Calculated properties

formula  case  theory  bond angle C-O-C [degrees]
cubic diamond (C)  O_C–O_C pair, charge +1, Cs symmetry, atom: the defect's O with the shorter distance to its nearest C, with 2 C as neighbours  r²SCAN  125